| Crystal | Space group | System | Theory | Remark | Result |
|---|---|---|---|---|---|
| GaEt3 adsorbed on α-quartz SiO2(0001) with 9.7 geminal silanols per nm² | - | coverage 0.70 per nm², intact | r2SCAN+rVV10 | - | net Bader charge on the adsorbate -0.01 e; vacuum level shift on adsorption 0.05 eV |
| (111) surface of iridium with 25% of its fcc hollows occupied by oxygen in a 2×2 superstructure | - | C atom (bonded to 3 H and Si; one of 3 alike) of intact adsorbed SiHMe3, coverage 0.98 per nm² | RPBE ΔSCF on r2SCAN+rVV10 geometries | not checked against measurements; at best metastable, as a reacted form is lower | core-level C 1s binding-energy shift (relative to C bonded to 3 H and Si in gaseous SiHMe3, after adding the adsorbate-free surface's work function) -0.52 eV |
| amorphous InGaZnO4 | - | O atom (bonded to 2 In, 1 Ga and 1 Zn; 3.42 Å from the defect) at an O vacancy (charge 0; the missing O was bonded to 2 Ga and 1 Zn; nearest metals Ga at 2.3 Å, Zn at 2.7 Å, Ga at 3.1 Å, Ga at 3.2 Å and Zn at 3.5 Å) | LAK on r2SCAN geometries | such values missed their lab check; a learned potential made the glass; includes a lasting rearrangement of the glass | quadrupole coupling C_Q of ¹⁷O -3.10 MHz |
| H/Si(001)-(2×1), H-covered everywhere but the reaction site | - | reaction Cl* + H* → HCl(g) (recombinative desorption) at the two atoms of one dimer (Ge-Cl and Ge-H), 2.36 nm² cell | HSE06-D3(BJ)//r2SCAN+rVV10 | r2SCAN+rVV10 missed its lab check on barriers; no saddle was found | activation barrier 2.19 eV |
| gas-phase DEA channel RhF(OH) + e⁻ → RhF + OH⁻ | - | - | CCSD(T)//ωB97X-D3(BJ) | not checked against measurements | thermochemical threshold energy at 0 K 1.72 eV |
| RhCl(PF3) → RhCl + PF3 (gas phase) | - | - | CCSD(T)//ωB97X-D3(BJ) | not checked against measurements; a ground state's spin is unsure | bond dissociation energy at 0 K 1.90 eV |
| zinc blende SiC | - | Zr_{Si}, neutral | HSE06 (partly with r2SCAN force constants) + T-matrix and Boltzmann transport | the same calculation in r2SCAN missed its lab check; may not be converged in the phonon mesh; from a small supercell, whose images affect the defect strongly | threshold defect concentration (lowering the lattice thermal conductivity at 300 K by 10%) 1.6e+18 cm⁻³; threshold defect concentration (lowering the lattice thermal conductivity at 300 K by 50%) 4.9e+19 cm⁻³ |
| monoclinic HfO2 | #14 | Ti_{Hf}, charge -1, spin 1/2, about C1 symmetry, nucleus: O with 2 Hf at 2.02 to 2.04 Å and 1 Ti at 2.06 Å, 2.06 Å from the atom with the most spin | HSE06 hybrid DFT | - | principal ¹⁷O hyperfine value (smallest in size) 0.77 MHz; principal ¹⁷O hyperfine value (middle in size) 3.67 MHz; principal ¹⁷O hyperfine value (largest in size) 4.21 MHz; core-polarization part of the isotropic ¹⁷O hyperfine coupling -1.01 MHz |
| β-Si3N4(0001) surface with OH and NH densities of 6.0 and 6.0 nm⁻², respectively | - | reaction Ru(chd)(CO)3 → Ru(chd)(CO)2* + CO (Ru(chd)(CO)3 = tricarbonyl(1,3-cyclohexadiene)ruthenium), 1.50 nm² cell, gas at 10 Pa | transition-state theory on ωB97M-V//r2SCAN+rVV10 | r2SCAN+rVV10 missed its lab check on sticking probabilities; the slab has a lower form | Arrhenius activation energy of the reaction from the adsorbed state (250 °C) 1.43 eV; log10 of the rate constant of the reaction from the adsorbed state in s⁻¹ (250 °C) -0.6; log10 of the reverse rate constant in s⁻¹ (250 °C) 9.1; log10 of the reaction probability per collision (250 °C) -12.7 |
| a-GaZnO (Ga:Zn = 1:2) | - | O atom (bonded to 3 Ga; 3.26 Å from the defect) at interstitial H (charge +1; as a hydroxyl; nearest metals Zn at 2.5 Å, Zn at 2.5 Å, Zn at 2.7 Å, Zn at 2.9 Å and Zn at 3.2 Å) | r2SCAN meta-GGA | not checked against measurements; a learned potential made the glass; includes a lasting rearrangement of the glass; without the cell's charged background, about 0.2 eV higher per unit of positive charge; with the core hole its sign may differ | initial-state O 1s binding-energy shift (relative to its element's mean in the defect-free film) -0.04 eV; initial-state O 1s binding-energy shift (relative to the same atom without the defect) -0.13 eV |
| the aqueous conversion of [Ce(H2PO4)(OH)(H2O)6]²⁺ (dodecahedral, singlet, ligand bound by 1 phosphoryl O, protonated at phosphoryl O ×2) to [Ce(H2PO4)(OH)(H2O)7]²⁺ (tricapped trigonal prismatic, singlet, ligand bound by 1 phosphoryl O, protonated at phosphoryl O ×2) | - | balanced by liquid water; ligand, in any protonation state: phosphate | LC-ωPBE-D3(BJ)/SMD//B3LYP-D4 with no outer waters | not checked against measurements | standard Gibbs energy change at 25 °C 19.1 kJ/mol |
| gaseous RuO2I⁺ | - | triplet, cation of: iododioxoruthenium | B2GP-PLYP-D3(BJ)//ωB97X-D3(BJ) | the singlet is spin-contaminated, so the true gap is probably about twice this; a ground state's spin is unsure | electronic energy of the singlet relative to the triplet 0.10 eV |
| perovskite-phase LaGaO3 | - | stress-free, space group Pnma | r2SCAN+rVV10 | not checked against measurements | mean bond length of La 2.592 Å; shortest bond of La 2.406 Å; effective coordination number of La 8.6; largest displacement of La from its ideal site 0.11 Å; mean bond length of Ga 1.977 Å; shortest bond of Ga 1.975 Å |
| SiH2Cl2/RuSi(110) (CsCl-type, Ru/Si-terminated) | - | - | rev-vdW-DF2 | some starts fell apart, so it may be short-lived | shortest bond from adsorbate Si to surface Ru 2.41 Å; shortest bond from adsorbate H to surface Ru 1.68 Å; Cl-Si bond length within the adsorbate 2.08 Å; longest Si-H bond length within the adsorbate 1.83 Å |
| amorphous InGaZnO_x (In/Ga/Zn molar ratio 2/2/1) | - | O atom (bonded to 2 In and 1 Zn at 1.91 to 2.07 Å), defect-free, quenched sample 5 | r2SCAN with semicore states | such values missed their lab check; a learned potential made the glass; the sign means little, as η is near 1 | quadrupole coupling C_Q of ¹⁷O 4.08 MHz |
| a-C:H with a hydrogen content of 36 at.% (simulation cell C96H54) | - | one CO2 molecule, at one cell's bottleneck, in a ring of 24 C atoms, centred 2.03 Å from the nearest atom of the undisturbed glass, closest contact O to H 1.91 Å, at the transition state | r2SCAN+rVV10 | the glass is a bond-switching model; for the intact gas, which may also react with the glass | harmonic wavenumber of the guest with the glass held still (highest mode) 2410 cm-1; harmonic wavenumber of the guest with the glass held still (2nd highest mode) 1350 cm-1; harmonic wavenumber of the guest with the glass held still (3rd highest mode) 610 cm-1; harmonic wavenumber of the guest with the glass held still (4th highest mode) 530 cm-1; harmonic wavenumber of the guest with the glass held still (5th highest mode) 350 cm-1; harmonic wavenumber of the guest with the glass held still (6th highest mode) 200 cm-1 |
| (0001) surface of GaN with three fluorine atoms for every four outermost gallium atoms | - | surface N atom (bonded to 4 Ga; 2.3 Å below the surface's top heavy atom; one of 7 alike) | r2SCAN+rVV10 | the slab has an unscreened polarization field | shortest bond length N-Ga 1.95 Å; longest bond length N-Ga 1.99 Å |
| tetragonal Hf2Si (hafnium silicide) | #140 | - | RPBE//rev-vdW-DF2 | not checked against measurements | harmonic free energy of formation at 200 °C -0.702 eV/atom; harmonic free energy of formation at 300 °C -0.698 eV/atom; harmonic free energy of formation at 400 °C -0.694 eV/atom |
| RP-phase Sr5Ti4O13 | - | (001) film at +2% biaxial strain, space group Cmc21, the ideal Ruddlesden-Popper cell's axes a ≤ b | DFT-LDA | the same calculation in r2SCAN+rVV10 missed its lab check; the cell is polar, so this may be a frozen ferroelectric's response; r2SCAN+rVV10 missed a lab check of how strain shifts anatase's soft mode | soft-mode frequency along a 53 cm-1; soft-mode frequency along b 53 cm-1; soft-mode frequency along c 176 cm-1; soft-mode share of the ionic permittivity along a 0.13; soft-mode share of the ionic permittivity along b 0.13; soft-mode share of the ionic permittivity along c 0.14 |
| a-Ta2O5 slab with 4.7 surface OH per nm² | - | reaction HfCpCl3 → Hf(C5H5)Cl2* + Cl* (HfCpCl3 = trichloro(cyclopentadienyl)hafnium), 1.27 nm² cell | ωB97M-V//r2SCAN+rVV10 | r2SCAN+rVV10 missed its lab check on barriers; includes a surface proton's move; one patch of a glass that a learned potential made; the saddle may be that of another motion; the slab has a lower form | activation barrier (from the adsorbed state) 0.91 eV |
| amorphous InGaZnO_x (In/Ga/Zn molar ratio 5/1/6) | - | O atom (bonded to 1 In, 1 Ga and 2 Zn; 3.02 Å from the defect) at interstitial H (charge -1; as a hydroxyl; nearest metals Zn at 2.1 Å, In at 2.4 Å, Zn at 2.5 Å, Zn at 2.6 Å and Zn at 2.9 Å) | LAK on r2SCAN geometries | such values missed their lab check; a learned potential made the glass; the structure isn't a minimum in HSE06; it may ionize in a larger cell; metals trap two of the electrons, and in HSE06 such forms are almost never as stable as charge +1; includes a lasting rearrangement of the glass | quadrupole coupling C_Q of ¹⁷O -2.99 MHz |
| gaseous propionic acid (EtCOOH) | - | O atom (bonded to H and C), isolated molecule | PBEsol ΔSCF on r2SCAN+rVV10 geometries | - | core-level O 1s binding energy (from the vacuum level, calibrated to one measured line) 540.01 eV; core-level O 1s binding-energy shift (relative to O bonded to 2 H in gaseous H2O) 0.11 eV |
| cubic Si | #227 | Si-site Sb at a full 60° dislocation, Burgers vector 1/2⟨110⟩, line along ⟨110⟩, glide plane (111), core structure: glide set, with a 5/7 ring and its core atoms paired along the line, one defect per 15.4 Å of line | HSE06 on r2SCAN geometries | not checked against measurements | most stable charge state (at the core, Fermi level at mid-gap) 1 e; most stable charge state (in the bulk, Fermi level at mid-gap) 1 e |
| gas-phase dissociative electron attachment e⁻ + GaMe2Cl → GaMe2⁻ + Cl | - | - | B2GP-PLYP-D3(BJ)//ωB97X-D3(BJ) | not checked against measurements | thermochemical threshold energy at 0 K 3.77 eV |